Simulation summary

A (100) slab of MoGeSi (I4mm, tetragonal) (thickness t = 9.8 Å) was studied in PBEsol (remark: doubtful: it includes the strain energy of another functional's geometry), where its surface energy equals 2.5 J/m². Within PBEsol, a (110) slab of elemental silicon (Ia-3, cubic) (9.3 Å slab, dangling bonds saturated with H) is found to have a surface energy relative to the bulk and H2 molecules of 0.168 J/m².